First-principles data

hexagonal SrAuAs in P-6m2, no. 187, Hg replacing Au (site 2 of 2), 1 in 12 by PBEsol -> density of states within about 0.4 eV of the Fermi level 0.182 states/eV per atom
hexagonal YCuSi in P63/mmc, no. 194, Ge replacing Si, 1 in 8 by optPBE-vdW -> density of states within about 0.4 eV of the Fermi level 0.459 states/eV per atom
tetragonal Sc5CSe4 in I4/m, no. 87, neutral C interstitial, 30-atom cell by AM05 -> density of states within about 0.4 eV of the Fermi level 0.414 states/eV per atom
γ-zirconium monohydride by r2SCAN -> density of states within about 0.4 eV of the Fermi level 0.497 states/eV per atom
trigonal Hf2VS4Se2 in P-3m1, no. 164, neutral vanadium vacancy, 36-atom cell by r2SCAN+D3(BJ) -> density of states within about 0.4 eV of the Fermi level 0.254 states/eV per atom, spin polarisation near the Fermi level -46.03 %, net spin moment of the cell 0.251 μB, largest spin moment on one atom 0.961 μB
orthorhombic V2ZrCrN4 in Pmmm, no. 47 by HISS -> density of states within about 0.4 eV of the Fermi level 0.107 states/eV per atom, spin polarisation near the Fermi level -33.50 %, highest zone-centre vibration of the computed cell 692.5 cm⁻¹, largest spin moment on one atom 2.610 μB
2H-tantalum diselenide in P63/mmc, no. 194, Sn replacing Se, 1 in 16 by HSE03 (remark: doubtful: the cells may differ in a second way, such as a distortion that only some of them made, so their differences needn't come from the stated change) -> density of states within about 0.4 eV of the Fermi level 0.464 states/eV per atom
monoclinic Si6GeSn5 in Cm, no. 8, neutral Ge-on-Si antisite defect (site 3 of 6), 36-atom cell by HSE06 -> density of states within about 0.4 eV of the Fermi level 0.061 states/eV per atom
β-W-type Nb3In, Na replacing In, 1 in 8 by optB88-vdW -> density of states within about 0.4 eV of the Fermi level 1.316 states/eV per atom
rhombohedral MnGa4 in R-3m, no. 166, Ti replacing Ga, 1 in 24 by HISS -> density of states within about 0.4 eV of the Fermi level 0.233 states/eV per atom, spin polarisation near the Fermi level 0.54 %, net spin moment of the cell 1.791 μB, largest spin moment on one atom 3.002 μB
tetragonal ZnGa3Al12 in P4/mmm, no. 123, neutral Al vacancy (site 1 of 5), 32-atom cell by optPBE-vdW -> density of states within about 0.4 eV of the Fermi level 0.396 states/eV per atom
monoclinic ScBiS2 in C2/c, no. 15, (010) surface, 3.6 Å film by AM05 (remark: doubtful) -> density of states within about 0.4 eV of the Fermi level 0.392 states/eV per atom